Calculated properties

Crystal; Space group; System; Theory; Remark; Surface energy σ [J/m2]
(100) Nb₅Bi surface; Cmmm, #65; 6.9 Å film; rMS-RPBEl; doubtful: it includes the strain energy of another functional's geometry; 1.84
(001) La₃PSe₂ surface; Immm, #71; 12.8 Å film; HSEsol; doubtful: it includes the strain energy of another functional's geometry; 0.83
(001) Zn₂ZrF₈ surface; C2/m, #12; 4.3 Å film; HSE06; -; 0.16
(112̄0) TiCo₂P₂ surface; P3̄m1, #164; 5.4 Å film; PBEsol; -; 2.16